Calculations on hexagonal Al1 C2 Ge1 Nb4 (P6̄m2) with PBEsol yield a C33 of 284.2 GPa, a C44 of 159.8 GPa, a ν_H of 0.263, a longitudinal wave velocity of the polycrystalline aggregate of 6.825 km s⁻¹, a polycrystalline transverse sound velocity of 3.870 km s⁻¹ and a Debye temperature from elastic wave velocities of 529.1 K.

Calculations on hexagonal Al3 Ir1 Ni1 Zn1 Zr3 (P6̄) with PBEsol yield a C33 of 175.8 GPa, a C44 of 99.75 GPa, a ν_H of 0.307, a longitudinal wave velocity of the polycrystalline aggregate of 5.531 km s⁻¹, a polycrystalline transverse sound velocity of 2.918 km s⁻¹ and a Debye temperature from elastic wave velocities of 381.1 K.

Calculations on tetragonal Ba2 Br1 Sb1 (P4/mmm) with SOGGA yield a C33 of 92.13 GPa, a C44 of 9.07 GPa, a ν_H of 0.264, a longitudinal wave velocity of the polycrystalline aggregate of 3.148 km s⁻¹, a polycrystalline transverse sound velocity of 1.782 km s⁻¹ and a Debye temperature from elastic wave velocities of 173.6 K.

Calculations on tetragonal As1 Ba1 Cl1 Mg1 (P4/nmm) with PBEsol yield a C33 of 52.16 GPa, a C44 of 19.37 GPa, a ν_H of 0.261, a longitudinal wave velocity of the polycrystalline aggregate of 3.949 km s⁻¹, a polycrystalline transverse sound velocity of 2.246 km s⁻¹ and a Debye temperature from elastic wave velocities of 249.0 K.